Relaxed structures from a DFT study of a Si vacancy near the interface of nitrided SiO2 on Si(110)

They can include metastable forms and reference structures, such as a clean host or a free molecule. Learned potentials proposed many of the starting structures, and made any amorphous part.

A periodic cell (H8N16O136Si309), relaxed in HSE06:
469
Lattice="10.8886 11.5491 0 -10.8886 11.5491 0 -0.726 -0.4287 31.4864" pbc="T T T"
Si 1.327 7.779 0.56
Si 1.334 19.328 0.556
Si 2.539 5.654 0.701
Si 2.541 17.199 0.701
Si -4.201 7.494 0.947
Si 6.687 7.497 0.947
Si -8.071 9.537 0.899
Si 2.813 9.534 0.908
Si -4.355 11.329 0.939
Si 6.541 11.326 0.946
Si -3.155 13.317 0.874
Si 7.737 13.318 0.884
Si -2.915 5.515 0.954
Si -9.625 11.356 0.998
Si 1.262 11.355 1.006
Si -2.919 17.066 0.955
Si 1.089 3.863 1.097
Si -2.922 9.455 1.061
Si 7.975 9.453 1.058
Si -8.52 13.446 1.071
Si 2.364 13.446 1.083
Si 1.085 15.413 1.097
Si -4.384 15.254 1.175
Si 6.508 15.253 1.18
Si -0.1 7.62 2.625
Si -0.098 19.169 2.617
Si -1.564 1.782 2.706
Si -1.569 13.331 2.702
Si 3.838 17.265 2.747
Si -1.526 5.717 2.831
Si 3.836 5.717 2.752
Si -1.527 17.268 2.829
Si -0.275 3.753 2.942
Si -5.577 7.542 2.864
Si 5.309 7.544 2.863
Si -6.917 9.476 2.91
Si -1.517 9.501 2.923
Si 3.969 9.477 2.917
Si -5.664 11.431 2.887
Si -0.152 11.426 2.894
Si 5.225 11.431 2.89
Si 10.741 11.426 2.889
Si -7.088 13.327 2.95
Si -0.28 15.302 2.939
Si -1.513 21.05 2.92
Si 3.801 13.328 2.956
Si -5.779 15.294 2.994
Si 5.111 15.294 2.999
Si 2.499 5.677 4.706
Si 1.147 7.593 4.67
Si -2.905 13.362 4.681
Si 7.988 13.362 4.685
Si 2.497 17.225 4.693
Si 1.146 19.142 4.661
Si 1.159 3.731 4.801
Si -2.897 5.687 4.762
Si -4.262 7.582 4.799
Si 6.622 7.584 4.797
Si -8.368 9.494 4.76
Si -2.902 9.502 4.819
Si 2.519 9.496 4.769
Si 7.984 9.504 4.812
Si -9.725 11.426 4.828
Si -4.252 11.441 4.768
Si 1.161 11.428 4.833
Si 6.636 11.444 4.769
Si -4.268 15.301 4.786
Si 1.155 15.28 4.795
Si 6.625 15.299 4.789
Si -2.902 17.237 4.757
Si -8.386 13.348 4.873
Si 2.5 13.349 4.877
Si -1.555 1.819 6.644
Si 3.879 5.664 6.65
Si -0.193 7.591 6.641
Si -1.562 13.367 6.641
Si 3.883 17.211 6.626
Si -0.2 19.141 6.626
Si -0.19 3.741 6.713
Si -1.547 5.665 6.691
Si -5.644 7.585 6.692
Si 5.24 7.588 6.69
Si -6.998 9.511 6.68
Si -1.559 9.507 6.739
Si 3.888 9.515 6.688
Si -5.625 11.432 6.695
Si -0.211 11.433 6.727
Si 5.262 11.435 6.696
Si 10.68 11.432 6.722
Si -6.976 13.365 6.742
Si 3.91 13.367 6.744
Si -5.624 15.299 6.703
Si -0.199 15.29 6.704
Si 5.267 15.298 6.705
Si -1.554 17.215 6.685
Si -1.562 21.058 6.73
Si 1.184 3.738 8.619
Si -2.905 5.67 8.619
Si 2.536 5.667 8.601
Si -4.28 7.583 8.614
Si 1.175 7.591 8.58
Si 6.6 7.587 8.61
Si -8.359 9.516 8.598
Si 2.531 9.521 8.61
Si 7.963 9.51 8.641
Si -9.71 11.445 8.621
Si -4.275 11.431 8.631
Si 1.172 11.444 8.628
Si 6.613 11.441 8.631
Si -2.922 13.363 8.578
Si 7.975 13.366 8.581
Si -4.276 15.296 8.617
Si 1.176 15.287 8.605
Si 6.621 15.297 8.618
Si -2.916 17.22 8.611
Si 2.531 17.215 8.56
Si 1.17 19.139 8.56
Si -2.918 9.505 8.654
Si -8.342 13.362 8.654
Si 2.539 13.365 8.653
Si -1.539 1.821 10.503
Si -0.172 3.741 10.531
Si -1.534 5.668 10.539
Si -5.641 7.588 10.525
Si -0.171 7.59 10.532
Si 5.235 7.594 10.518
Si -7.003 9.51 10.525
Si 3.886 9.525 10.539
Si -11.07 11.446 10.532
Si -0.19 11.439 10.541
Si -1.549 13.361 10.499
Si -5.648 15.294 10.522
Si -0.191 15.288 10.51
Si 5.253 15.296 10.526
Si -1.546 17.22 10.529
Si 3.884 17.216 10.491
Si -0.185 19.145 10.503
Si -1.539 21.074 10.542
Si 3.879 5.668 10.553
Si -1.54 9.508 10.567
Si -5.631 11.425 10.569
Si 5.257 11.445 10.569
Si -6.989 13.355 10.581
Si 3.897 13.368 10.574
Si -4.26 7.595 12.431
Si 6.627 7.624 12.401
Si -8.36 9.521 12.448
Si -2.932 13.358 12.406
Si 8 13.376 12.432
Si -4.272 15.287 12.411
Si 1.159 15.284 12.43
Si 6.634 15.291 12.423
Si -2.929 17.231 12.439
Si 2.517 17.22 12.407
Si 1.157 19.146 12.444
Si 1.18 3.736 12.455
Si -2.896 5.674 12.464
Si 2.54 5.665 12.513
Si 1.183 7.588 12.473
Si -2.879 9.497 12.508
Si 2.534 9.525 12.469
Si 7.986 9.53 12.457
Si -9.722 11.441 12.46
Si -4.255 11.421 12.497
Si 1.165 11.444 12.464
Si 6.633 11.459 12.496
Si -8.347 13.352 12.507
Si 2.53 13.359 12.495
Si -5.619 7.618 14.338
Si 5.301 7.635 14.316
Si -6.963 9.548 14.346
Si -1.626 13.345 14.348
Si -5.648 15.284 14.299
Si -0.283 15.278 14.285
Si 5.239 15.276 14.305
Si 3.931 17.222 14.285
Si -1.539 1.826 14.363
Si -0.153 3.757 14.378
Si -1.525 5.662 14.389
Si 3.969 5.706 14.413
Si -1.493 9.481 14.437
Si 3.921 9.554 14.377
Si -11.115 11.428 14.357
Si -0.233 11.453 14.355
Si -6.985 13.341 14.444
Si 3.899 13.341 14.426
Si -1.6 17.224 14.384
Si -0.219 19.144 14.374
Si -1.581 21.064 14.401
Si -0.105 7.549 14.453
Si -5.581 11.437 14.46
Si 5.301 11.442 14.459
Si 1.134 15.293 16.114
Si 2.5 17.188 16.121
Si 1.374 3.953 16.157
Si -4.197 7.639 16.215
Si -8.34 9.582 16.235
Si -4.354 15.258 16.225
Si 6.598 15.257 16.192
Si 1.278 19.173 16.194
Si -2.96 5.66 16.27
Si 1.469 7.53 16.269
Si 6.6 7.628 16.27
Si 2.502 9.629 16.255
Si -9.791 11.439 16.283
Si 1.054 11.462 16.302
Si -8.499 13.397 16.274
Si -2.975 13.362 16.293
Si 2.428 13.374 16.286
Si 7.951 13.35 16.261
Si -3.025 17.207 16.283
Si -2.789 9.511 16.409
Si 8.026 9.504 16.39
Si -4.258 11.372 16.462
Si 6.611 11.399 16.463
Si 3.137 5.817 16.608
Si 4.777 7.436 17.713
O 3.765 4.751 17.792
Si -0.106 3.801 17.92
Si 3.924 17.18 17.937
Si -1.413 5.718 18.011
Si -5.675 7.553 17.981
Si -5.9 15.222 17.999
Si -0.159 15.338 18.022
Si -1.453 17.262 18
Si -1.526 1.92 18.109
Si 0.071 7.502 18.107
Si 5.222 15.255 18.067
Si -0.009 19.077 18.114
Si -0.254 -0.035 18.235
Si -7.111 9.361 18.224
Si 3.757 9.439 18.216
Si -7.194 13.218 18.195
Si 3.737 13.331 18.224
Si -1.574 13.447 18.163
Si -5.799 11.401 18.32
Si -0.276 11.503 18.286
Si 5.082 11.461 18.343
Si -1.395 20.983 18.271
Si -1.373 9.372 18.352
O 0.883 3.991 19.252
O 5.207 7.037 19.29
O 6.311 15.543 19.304
O 0.903 15.565 19.278
O -4.897 15.667 19.255
H -2.331 2.026 19.36
O -8.164 8.911 19.432
H -2.422 13.546 19.385
O 3.192 17.381 19.401
O -4.962 7.464 19.458
O 2.79 8.904 19.494
O -1.778 5.913 19.639
O -10.242 11.771 19.593
O 0.692 11.808 19.583
O -1.827 17.426 19.62
O -2.242 9.019 19.718
N 0.607 18.667 19.748
O -2.266 20.732 19.651
N 0.72 7.047 19.75
O -5.275 11.935 19.852
O 5.602 11.959 19.883
N -7.772 12.864 19.87
N 3.135 12.971 19.886
Si 1.834 8.094 20.522
Si 1.831 19.618 20.514
Si -9.276 12.552 20.605
Si 1.623 12.631 20.602
Si -0.595 6.325 20.69
Si -0.669 17.9 20.678
Si 0.949 3.886 20.841
Si 5.705 7.099 20.801
Si -6.326 12.764 20.81
Si 4.583 12.844 20.833
Si -5.022 15.517 20.854
Si 1.015 15.501 20.894
Si 5.976 15.577 20.892
Si -4.976 7.123 21.027
Si 3.435 17.235 20.996
O -3.635 18.902 20.953
O -6.045 14.333 21.145
O 4.92 14.397 21.12
Si -2.485 20.037 21.088
O 0.891 2.335 21.241
O 2.469 4.443 21.248
Si -2.346 8.445 21.232
O 0.86 13.926 21.24
N -5.712 5.542 21.301
O 1.1 9.232 21.408
O 2.48 15.994 21.42
N -5.787 17.047 21.403
O 1.075 20.755 21.399
Si 3.432 5.651 21.454
O -3.456 7.3 21.476
N -0.242 4.873 21.583
O -1.044 7.56 21.645
O -3.637 15.054 21.561
N -0.251 16.476 21.578
O -1.257 19.11 21.601
O -3.582 3.539 21.694
N 2.805 7.171 21.741
O 5.112 8.297 21.733
N 2.826 18.717 21.657
O -5.728 8.281 21.877
O -8.974 11.651 21.897
O 1.929 11.699 21.877
O -2.597 9.746 22.135
O 8.058 9.693 22.09
O -6.25 12.126 22.287
O 4.631 12.216 22.317
O -2.665 12.446 22.258
O 8.194 12.418 22.296
Si -9.195 10.193 22.511
Si 1.705 10.255 22.5
Si -7.08 8.124 22.745
Si 3.86 8.22 22.743
Si -3.129 13.961 22.689
Si 7.783 13.944 22.764
O -7.792 9.549 22.991
O 3.125 9.619 22.966
Si -0.911 4.486 23.145
Si -2.838 11.021 23.073
Si 7.971 10.971 23.061
Si -0.919 16.07 23.121
O -1.721 3.069 23.315
O -1.786 14.681 23.255
O -1.94 5.629 23.634
Si -5.388 12.273 23.649
O -4.447 13.643 23.639
O -1.939 17.22 23.624
O -10.183 10.343 23.741
O 0.733 10.386 23.743
O -4.332 11.041 23.705
O 6.494 11.035 23.732
Si 5.483 12.307 23.692
O 6.471 13.638 23.727
O 0.449 4.476 24.044
O 0.413 15.997 24.05
O -6.676 7.579 24.221
O 4.291 7.659 24.188
O 9.049 10.745 24.231
O -1.794 10.876 24.286
O -4.171 6.816 24.519
O -4.155 18.371 24.513
Si -2.766 6.122 24.945
Si -0.337 10.602 24.904
O -6.464 12.204 24.866
O 4.399 12.217 24.901
Si -0.381 22.101 24.88
Si -2.756 17.664 24.951
Si -5.593 6.983 25.271
Si 5.324 7.013 25.273
Si 0.88 5.156 25.441
O 0.757 6.79 25.426
Si 0.879 16.69 25.428
O 0.742 18.324 25.411
O 4.704 5.589 25.646
O -0.038 0.35 25.714
O -6.136 5.541 25.691
O -1.873 7.247 25.678
O -1.885 18.768 25.731
O 2.351 4.6 25.831
H -3.045 4.985 25.828
O -0.265 9.272 25.828
O 0.039 11.921 25.762
O 2.35 16.145 25.832
H -3.06 16.504 25.797
O -0.288 20.801 25.843
Si -0.411 7.696 26.162
Si -0.41 19.223 26.174
O 4.984 10.136 26.334
O -5.871 10.161 26.336
Si -6.75 11.488 26.294
Si 4.128 11.483 26.321
O -0.276 4.704 26.474
O -0.272 16.247 26.477
Si 3.783 4.717 26.619
Si 3.783 16.233 26.621
O -5.372 7.752 26.69
O 5.539 7.75 26.701
O -8.267 11.027 26.692
O 2.612 11.035 26.727
O -6.222 14.922 26.847
O 4.635 14.867 26.848
Si -0.462 0.756 27.22
Si -0.444 12.314 27.254
Si -5.27 9.172 27.447
O -1.927 11.664 27.391
O 8.942 11.675 27.4
O -0.461 2.336 27.48
Si 5.611 9.177 27.458
O -6.225 12.437 27.474
O 4.691 12.394 27.514
O -0.465 13.891 27.515
O -3.741 9.631 27.695
O 7.134 9.649 27.698
Si -0.214 3.883 27.849
O -0.315 7.46 27.757
O -0.287 18.986 27.767
Si -0.214 15.443 27.86
O 3.508 5.361 28.078
Si -8.987 10.704 28.126
Si -6.05 13.897 28.096
Si 4.839 13.871 28.111
O 3.519 16.877 28.085
Si 1.893 10.707 28.159
O -10.275 11.659 28.249
O 0.612 11.668 28.302
O -9.403 9.166 28.395
O 1.473 9.167 28.408
Si -2.693 10.642 28.381
Si 8.19 10.647 28.391
O 1.239 4.135 28.488
O 1.235 15.694 28.504
O -1.31 4.497 28.863
O -6.098 9.198 28.866
O 4.784 9.19 28.875
O -1.315 16.06 28.868
Si 0.656 7.874 28.98
O -4.693 13.836 28.972
O 6.2 13.835 28.983
Si 0.682 19.419 28.98
Si 2.275 5.204 29.132
O -1.548 9.733 29.058
O -7.247 14.309 29.079
O 3.641 14.28 29.094
Si 2.287 16.75 29.139
O -1.552 21.276 29.051
O 1.695 6.688 29.264
O -7.93 11.031 29.326
O 1.732 18.245 29.276
O 2.955 11.023 29.355
O -3.464 11.547 29.471
O 7.427 11.541 29.494
O -2.296 2.374 29.833
O -2.304 13.931 29.829
Si -3.652 13.073 29.986
Si 7.24 13.072 29.997
Si -6.904 9.986 30.052
Si 3.986 9.977 30.069
Si -1.769 3.833 30.263
Si -1.773 15.388 30.263
N -0.12 8.027 30.524
H -8.167 12.538 30.512
H 2.725 12.53 30.533
N -0.107 19.576 30.518
Si -1.22 9.348 30.587
Si -7.455 14.672 30.64
Si -1.213 20.892 30.578
N 2.628 4.655 30.717
Si 3.436 14.662 30.65
N 2.634 16.196 30.723
O -2.823 4.795 31.018
O -7.789 9.055 31.046
O -5.917 10.848 30.99
O 4.978 10.839 30.998
O -2.827 16.35 31.02
O 3.105 9.042 31.062
O -0.501 3.543 31.192
H -5.796 7.11 31.223
H 5.096 7.113 31.22
N -8.249 13.288 31.19
N 2.643 13.282 31.209
O -0.507 15.09 31.192
O -2.611 8.951 31.274
O -0.557 10.663 31.272
O -6.013 14.925 31.298
O 4.88 14.919 31.303
O -2.601 20.492 31.273
O -0.553 22.211 31.261

A periodic cell (H8N16O136Si309, charge -1, net moment 1 μB), relaxed in HSE06:
469
Lattice="10.8886 11.5491 0 -10.8886 11.5491 0 -0.726 -0.4287 31.4864" pbc="T T T"
Si 1.332 19.329 0.549
Si 1.328 7.777 0.552
Si 2.537 5.65 0.697
Si 2.539 17.201 0.701
Si -8.069 9.535 0.893
Si 2.816 9.53 0.902
Si -4.349 11.322 0.943
Si 6.541 11.323 0.944
Si -3.155 13.313 0.877
Si 7.739 13.313 0.875
Si -2.913 5.508 0.957
Si -4.2 7.487 0.953
Si 6.685 7.49 0.952
Si -9.627 11.352 1.001
Si 1.263 11.351 1.008
Si -2.922 17.058 0.964
Si 1.088 3.858 1.099
Si -2.918 9.447 1.067
Si 7.973 9.447 1.057
Si -8.521 13.441 1.077
Si 2.364 13.444 1.082
Si 1.085 15.411 1.101
Si -4.388 15.247 1.179
Si 6.508 15.247 1.18
Si -0.097 7.61 2.625
Si -0.099 19.16 2.616
Si -1.568 1.771 2.704
Si 3.833 5.706 2.749
Si -1.569 13.32 2.706
Si 3.837 17.255 2.749
Si -1.526 5.707 2.835
Si -1.529 17.258 2.836
Si -0.277 3.741 2.942
Si -5.577 7.53 2.869
Si 5.307 7.532 2.868
Si -6.918 9.465 2.908
Si -1.515 9.489 2.93
Si 3.967 9.465 2.916
Si -5.661 11.418 2.89
Si -0.15 11.415 2.899
Si 5.224 11.419 2.89
Si -0.28 15.292 2.945
Si -1.518 21.039 2.922
Si -0.151 22.963 2.892
Si -7.088 13.313 2.954
Si 3.801 13.317 2.957
Si -5.782 15.282 2.998
Si 5.112 15.283 3
Si 2.497 5.659 4.702
Si 1.145 7.576 4.674
Si -2.904 13.346 4.687
Si 7.984 13.345 4.683
Si 2.496 17.21 4.697
Si 1.144 19.127 4.662
Si 1.157 3.713 4.798
Si -2.897 5.671 4.767
Si -4.263 7.566 4.806
Si 6.618 7.567 4.805
Si -8.368 9.479 4.76
Si -2.9 9.486 4.827
Si 2.518 9.479 4.77
Si 7.981 9.487 4.817
Si -9.728 11.409 4.831
Si -4.251 11.424 4.773
Si 1.162 11.411 4.839
Si 6.631 11.427 4.772
Si -4.27 15.282 4.789
Si 1.155 15.265 4.802
Si 6.622 15.284 4.794
Si -2.904 17.221 4.765
Si -8.388 13.329 4.876
Si 2.5 13.334 4.88
Si -1.56 1.795 6.642
Si 3.876 5.639 6.643
Si -0.192 7.569 6.65
Si -1.559 13.345 6.648
Si 3.88 17.193 6.632
Si -0.201 19.121 6.63
Si -0.192 3.715 6.709
Si -1.546 5.642 6.696
Si -5.645 7.566 6.699
Si 5.236 7.564 6.7
Si -7.001 9.49 6.682
Si -1.556 9.485 6.749
Si 3.883 9.491 6.694
Si -5.624 11.409 6.7
Si -0.207 11.412 6.736
Si 5.255 11.412 6.699
Si 10.677 11.408 6.725
Si -6.98 13.338 6.746
Si -5.627 15.273 6.706
Si -0.198 15.271 6.712
Si 5.264 15.278 6.712
Si -1.556 17.194 6.693
Si -1.568 21.036 6.737
Si 3.907 13.347 6.751
Si 1.181 3.704 8.612
Si -2.905 5.645 8.624
Si 2.532 5.633 8.588
Si -4.278 7.559 8.62
Si 1.174 7.56 8.593
Si 6.593 7.558 8.624
Si -8.36 9.489 8.602
Si 2.526 9.492 8.618
Si 7.955 9.48 8.648
Si -9.723 11.411 8.63
Si -4.27 11.403 8.637
Si 1.171 11.42 8.643
Si 6.603 11.411 8.634
Si -2.917 13.336 8.585
Si 7.964 13.335 8.576
Si -4.272 15.265 8.616
Si 1.172 15.266 8.617
Si 6.619 15.273 8.624
Si -2.919 17.194 8.619
Si 2.529 17.193 8.569
Si 1.164 19.116 8.567
Si -2.913 9.478 8.667
Si -8.344 13.324 8.66
Si 2.538 13.343 8.663
Si -1.554 1.782 10.495
Si -0.187 3.7 10.511
Si -1.534 5.638 10.545
Si 3.878 5.625 10.529
Si -5.632 7.562 10.536
Si 5.226 7.554 10.534
Si -6.997 9.481 10.526
Si 3.878 9.488 10.547
Si -11.093 11.401 10.54
Si -1.553 13.334 10.516
Si -5.642 15.257 10.517
Si -0.196 15.263 10.524
Si 5.257 15.273 10.537
Si -1.56 17.19 10.546
Si 3.887 17.192 10.499
Si -0.198 19.114 10.51
Si -0.165 7.557 10.555
Si -1.531 9.474 10.582
Si -5.61 11.385 10.583
Si -0.189 11.412 10.56
Si 5.245 11.41 10.573
Si -6.977 13.315 10.58
Si 3.898 13.343 10.585
Si -1.574 21.028 10.568
Si 1.165 3.699 12.421
Si -4.247 7.565 12.445
Si -8.36 9.49 12.443
Si -2.932 13.329 12.428
Si 7.976 13.332 12.417
Si -4.297 15.254 12.427
Si 1.162 15.257 12.44
Si 6.639 15.267 12.436
Si 2.519 17.194 12.415
Si 1.154 19.117 12.444
Si 2.545 5.612 12.476
Si -2.878 5.65 12.483
Si 1.203 7.539 12.493
Si 6.551 7.547 12.469
Si 2.535 9.491 12.484
Si 7.933 9.465 12.489
Si -9.723 11.41 12.45
Si -4.22 11.368 12.514
Si 1.169 11.414 12.483
Si 6.613 11.416 12.501
Si -8.352 13.321 12.49
Si 2.533 13.331 12.507
Si -2.95 17.192 12.458
Si -2.825 9.438 12.551
Si -1.567 1.777 14.337
Si -0.184 3.688 14.334
Si -6.959 9.518 14.338
Si -11.12 11.4 14.34
Si -0.279 15.249 14.296
Si 5.242 15.25 14.318
Si -5.725 15.275 14.283
Si 3.932 17.197 14.294
Si -1.49 5.632 14.405
Si 5.153 7.488 14.373
Si -5.611 7.59 14.351
Si 3.926 9.502 14.39
Si -5.575 11.402 14.449
Si -0.209 11.41 14.393
Si -6.986 13.29 14.422
Si -1.617 13.311 14.37
Si 3.898 13.312 14.442
Si -1.603 17.192 14.394
Si -0.227 19.117 14.37
Si -1.579 21.043 14.397
Si 3.695 5.55 14.53
Si -1.406 9.397 14.494
Si 5.299 11.407 14.476
Si 0.046 7.438 14.557
Si 1.425 3.929 16.003
Si 1.124 15.263 16.136
Si 2.493 17.165 16.127
Si -4.175 7.63 16.222
Si 6.631 7.636 16.2
Si -8.352 9.567 16.213
Si -8.523 13.359 16.227
Si -4.399 15.273 16.181
Si 6.613 15.256 16.199
Si 1.272 19.154 16.184
Si -2.933 5.65 16.282
Si 2.568 9.526 16.298
Si -9.827 11.401 16.285
Si 1.095 11.383 16.338
Si 2.428 13.338 16.305
Si -2.997 13.378 16.295
Si 7.97 13.352 16.263
Si -3.028 17.197 16.294
Si -2.78 9.514 16.414
Si 8.042 9.51 16.388
Si 1.691 7.329 16.465
Si -4.26 11.38 16.451
Si 6.624 11.404 16.476
Si 3.508 5.933 17.721
Si 0.012 3.877 17.885
Si 5.137 7.62 17.949
Si -5.987 15.414 17.903
Si 3.931 17.215 17.932
Si -1.381 5.743 18.02
Si -5.675 7.6 17.972
Si -0.174 15.351 18.047
Si -1.469 17.283 18.035
Si -1.445 1.982 18.065
Si 0.093 7.535 18.129
Si 5.231 15.291 18.071
Si -0.009 19.089 18.107
Si -7.106 9.422 18.193
Si -7.233 13.344 18.163
Si 3.746 13.366 18.235
Si -1.582 13.451 18.162
Si -0.278 -0.036 18.259
Si -1.364 9.398 18.347
Si 3.806 9.481 18.278
Si -5.824 11.499 18.289
Si -0.262 11.518 18.298
Si -1.434 20.961 18.327
Si 5.104 11.51 18.363
O 0.951 4.037 19.246
O -4.941 15.759 19.168
H -2.24 2.158 19.317
O 0.91 15.563 19.286
O 6.309 15.581 19.314
O 3.193 5.946 19.361
O 5.851 7.387 19.408
O -8.138 8.938 19.404
H -2.424 13.521 19.389
O 3.202 17.399 19.398
O -4.993 7.515 19.462
O 2.749 8.995 19.474
O -1.778 5.934 19.636
O -10.236 11.782 19.589
O 0.692 11.852 19.597
O -2.219 9.025 19.712
O -1.825 17.505 19.655
N 0.643 18.682 19.723
O -2.3 20.619 19.696
N 0.65 7.149 19.779
O -5.295 11.986 19.824
N -7.787 12.935 19.829
O 5.634 12.027 19.891
N 3.147 12.998 19.894
Si 1.834 8.145 20.537
Si 1.85 19.658 20.487
Si -9.283 12.61 20.585
Si 1.64 12.651 20.622
Si -0.608 6.368 20.708
Si -0.621 17.938 20.687
Si -6.335 12.847 20.771
Si 4.596 12.889 20.841
Si -5.045 15.635 20.788
Si 1.02 3.952 20.86
Si 1.029 15.518 20.904
Si 5.975 15.623 20.902
Si 3.391 5.759 20.96
Si 5.864 7.144 20.994
Si -4.991 7.175 21.03
Si 3.437 17.271 20.995
O -6.033 14.406 21.056
O 4.916 14.446 21.133
O 0.872 2.379 21.208
Si -2.346 8.483 21.237
Si -2.394 20.041 21.212
N -5.714 5.588 21.308
O 0.884 13.948 21.267
N -5.776 17.136 21.324
O 1.101 20.815 21.349
O 2.474 4.488 21.368
O 1.076 9.299 21.397
O 2.489 16.028 21.425
O -3.506 18.892 21.43
O -3.474 7.352 21.471
O -3.652 15.118 21.483
N -0.243 4.906 21.571
N -0.233 16.5 21.574
N 2.824 18.758 21.646
O -1.094 19.169 21.641
O -3.586 3.588 21.709
N 2.796 7.222 21.677
O -1.076 7.582 21.689
O 5.13 8.331 21.828
O -5.741 8.332 21.885
O -8.951 11.702 21.871
O 1.961 11.723 21.893
O -2.611 9.805 22.109
O 8.236 9.79 22.118
O -2.691 12.509 22.21
O -6.272 12.212 22.254
O 4.645 12.254 22.32
O 8.221 12.48 22.313
Si -9.198 10.247 22.479
Si 1.711 10.273 22.51
Si -3.164 14.033 22.622
Si -7.096 8.165 22.746
Si 3.804 8.174 22.738
Si -3.098 2.449 22.779
O -7.818 9.584 23.004
O 3.1 9.603 22.997
Si -2.852 11.09 23.035
Si -0.898 4.531 23.13
Si 8.018 11.041 23.09
Si -0.929 16.105 23.108
O -1.819 14.733 23.213
O -1.721 3.122 23.333
O -1.936 5.671 23.624
Si -5.404 12.343 23.613
O -4.468 13.713 23.593
O -1.924 17.269 23.623
O -10.226 10.402 23.681
O 0.72 10.433 23.741
O -4.349 11.108 23.665
O 6.519 11.068 23.715
Si 5.501 12.333 23.689
O 6.477 13.673 23.737
O 0.443 4.508 24.052
O 0.396 15.999 24.052
O -6.691 7.606 24.218
O 4.229 7.634 24.211
O 9.044 10.844 24.315
O -1.811 10.947 24.255
O -4.184 6.83 24.507
O -4.164 18.413 24.515
Si -2.773 6.141 24.93
Si -0.363 10.64 24.883
O -6.461 12.238 24.851
O 4.415 12.237 24.899
Si -2.762 17.713 24.938
Si -0.361 22.145 24.879
Si -5.605 7.001 25.259
Si 5.3 7.022 25.261
Si 0.884 5.197 25.434
O 0.738 6.83 25.422
Si 0.867 16.696 25.424
O 0.741 18.33 25.402
O 0.024 0.371 25.733
O -6.155 5.56 25.68
O 4.751 5.579 25.678
O -1.899 7.264 25.691
O -1.882 18.818 25.718
O 2.353 4.65 25.845
H -3.056 4.995 25.803
O -0.316 9.307 25.809
O 0.022 11.947 25.763
O 2.338 16.148 25.834
H -3.05 16.552 25.788
O -0.244 20.824 25.815
Si -0.434 7.729 26.15
Si -0.4 19.25 26.154
O -5.87 10.17 26.309
O 4.997 10.16 26.334
Si -6.737 11.508 26.274
Si 4.133 11.499 26.313
O -0.261 4.739 26.484
O -0.277 16.261 26.484
Si 3.79 4.728 26.62
Si 3.774 16.248 26.614
O -5.378 7.764 26.682
O 5.521 7.764 26.696
O 2.616 11.047 26.721
O -8.252 11.051 26.696
O -6.244 14.912 26.847
O 4.634 14.887 26.847
Si -0.44 0.775 27.226
Si -0.448 12.327 27.258
Si -5.274 9.187 27.429
Si 5.615 9.185 27.447
O -1.931 11.682 27.405
O 8.968 11.677 27.393
O -0.466 2.355 27.48
O -6.194 12.432 27.469
O 4.682 12.412 27.512
O -0.464 13.902 27.532
O -0.327 7.496 27.75
O -3.747 9.647 27.687
O 7.142 9.654 27.69
Si -0.205 3.901 27.845
O -0.275 19.015 27.751
Si -0.218 15.457 27.864
O 3.524 5.355 28.093
Si -8.974 10.728 28.128
Si -6.05 13.895 28.094
Si 4.834 13.887 28.107
O 3.514 16.891 28.081
Si 1.897 10.715 28.151
O -10.258 11.687 28.267
O 0.612 11.671 28.298
O -9.395 9.19 28.399
O 1.483 9.174 28.405
Si -2.7 10.652 28.382
Si 8.198 10.654 28.376
O 1.247 4.127 28.494
O 1.23 15.711 28.511
O -1.297 4.511 28.87
O -6.102 9.212 28.851
O 4.792 9.204 28.871
O -1.318 16.068 28.878
Si 0.657 7.881 28.968
O -4.694 13.849 28.977
O 6.194 13.85 28.983
Si 0.688 19.438 28.972
Si 2.28 5.204 29.128
O -1.56 9.74 29.064
O -7.247 14.289 29.086
O 3.637 14.295 29.092
Si 2.286 16.765 29.137
O -1.551 21.285 29.052
O 1.685 6.685 29.249
O -7.919 11.049 29.332
O 1.735 18.262 29.274
O 2.955 11.031 29.353
O -3.475 11.55 29.476
O 7.428 11.553 29.472
O -2.3 2.384 29.823
O -2.304 13.931 29.835
Si -6.899 9.992 30.047
Si -3.657 13.078 29.987
Si 7.239 13.079 29.985
Si 3.988 9.984 30.061
Si -1.764 3.837 30.26
Si -1.775 15.388 30.268
N -0.117 8.031 30.517
H -8.167 12.538 30.519
H 2.722 12.538 30.527
N -0.107 19.583 30.511
Si -1.221 9.347 30.586
Si -7.456 14.668 30.641
Si 3.431 14.67 30.648
Si -1.216 20.895 30.577
N 2.629 4.655 30.717
N 2.634 16.207 30.723
O -2.817 4.796 31.022
O -7.787 9.059 31.04
O -5.908 10.84 30.994
O 4.976 10.845 30.998
O -2.829 16.346 31.028
O 3.109 9.046 31.058
O -0.503 3.53 31.194
H -5.795 7.106 31.229
H 5.091 7.101 31.227
N -8.249 13.286 31.199
N 2.636 13.289 31.204
O -0.509 15.088 31.198
O -2.606 8.94 31.282
O -0.56 10.661 31.278
O -6.016 14.923 31.303
O 4.873 14.921 31.308
O -2.603 20.489 31.272
O -0.558 22.211 31.267
